1. G-phase Al12Mn, point defect Si_Mn, 1 in every 4 substituted: DFT-HSE06 (remark: doubtful: it includes the strain energy of another functional's geometry) substitution energy 1.87 eV
2. sphalerite (ZnS), point defect W_Zn, 1 in every 16 substituted: DFT-HSE06 (remark: doubtful: it includes the strain energy of another functional's geometry) substitution energy 4.78 eV
3. Ga4Au3Ba2Ge (C222, no. 21), point defect Cd_Ga (site 2 of 3), 1 in every 12 substituted: DFT-PBEsol substitution energy 0.37 eV
4. L12 Co3V, point defect Pt_Co, 1 in every 24 substituted: GAM substitution energy -0.46 eV
5. BiZnPd5 (P4/mmm, no. 123), point defect P_Bi, 1 in every 4 substituted: vdW-DF-C09 (remark: doubtful: it includes the strain energy of another functional's geometry) substitution energy -0.10 eV
6. Al3In4P4As3 (Cm, no. 8), point defect Ge_P (site 3 of 4), 1 in every 12 substituted: r2SCAN+rVV10 substitution energy 1.94 eV
7. MoWV2Si8 (P2/m, no. 10), point defect Nb_V (site 2 of 2), 1 in every 4 substituted: r2SCAN+SOC substitution energy 0.07 eV
8. Bi2Ag3Rb2Cs (R-3m, no. 166), point defect Hg_Ag, 1 in every 12 substituted: DFT-r2SCAN (remark: doubtful: the k-mesh, or the interpolation on it, may be too coarse) substitution energy 0.29 eV
9. alpha-rhombohedral B, point defect Se_B (7-fold site), 1 in every 48 substituted: DFT-PBEsol substitution energy 4.96 eV
10. Pd3PtCa2Si4 (C222, no. 21), point defect Bi_Si (site 3 of 3), 1 in every 12 substituted: DFT-PBEsol substitution energy 1.24 eV
11. PdPt2Sb2 (R-3m), Ga substituting for Sb, 1 in 14: DFT-PBEsol (remark: doubtful) substitution energy 0.11 eV
12. delta-Al3Pd2, point defect Y_Pd, 1 in every 18 substituted: MACE-MPA-0 (machine-learned potential) substitution energy 3.00 eV
13. purple plague (Al2Au), point defect Si_Al, 1 in every 16 substituted: DFT (LDA) (remark: doubtful: it includes the strain energy of another functional's geometry) substitution energy 0.77 eV
14. ZnY2O4 (C2/m, no. 12), point defect Bi_Y (site 2 of 2), 1 in every 8 substituted: DFT-PBEsol substitution energy 6.40 eV
15. MnK2Cl6 (Fm-3m, no. 225), point defect F_Cl, 1 in every 24 substituted: DFT-r2SCAN substitution energy -1.77 eV
16. In4TlI5 (C2/m, no. 12), point defect Pb_In (site 2 of 2), 1 in every 12 substituted: r2SCAN+rVV10 (remark: doubtful) substitution energy 0.92 eV